crystal	symmetry	system	method	remark	ionization potential [eV]	measured
cubic MgO2	-	(110) face, outermost layer O, subsurface Mg2O2, from the bulk band edges	HSE06	-	7.25	-
6H-ZnSe	P6_3mc, hexagonal	(10-10) face, outermost layer half a plane of ZnSe, subsurface ZnSe, from the bulk band edges	r2SCAN	-	6.02	ZnSe (F-43m): ionisation energy 6.82 eV (vacuum-cleaved surface)
SrSiS3	C2/m	(11-1) surface, ending in S over S and SiS, from the bulk band edges	HSE06	-	6.68	-
trigonal Sm2O2Se	P-3m1, trigonal	(0001) face, outermost layer O, subsurface Sm, from the bulk band edges	HSE06	4f levels left out	5.01	-
pyrochlore Hf2La2O7	Fd-3m, cubic	(110) face, outermost layer half a plane of LaHf, subsurface 2 O, from the bulk band edges	r2SCAN	-	4.33	-
monoclinic RuLaCa2O6	Pc, monoclinic	(10-1) face, outermost layer O, subsurface O, O and CaLaRu, from the bulk band edges	HSE06	-	6.09	-
tetragonal EuLi2GeS4	I-42m, tetragonal	(101) face, outermost layer half a plane of Eu, subsurface S, from the bulk band edges	HSE06	-	4.27	-
Sr3Al4O9	P-1	(001) surface, ending in Al over 3 O, from the bulk band edges	r2SCAN	-	6.02	-
CaSi2B2O8	P-1	(001) surface, ending in O over O and O, from the bulk band edges	r2SCAN	-	7.82	-
chiolite Al3Na5F14	-	(001) face, outermost layer half a plane of Na, subsurface F, from the bulk band edges	HSE06	-	7.63	-
Ge3N4	I-43d	(310) surface, ending in 2 Ge over N, from the bulk band edges	r2SCAN	-	6.14	-
olivine Mn2GeS4	-	(010) face, outermost layer half a plane of Mn, subsurface S, from the bulk band edges	HSE06	-	5.64	-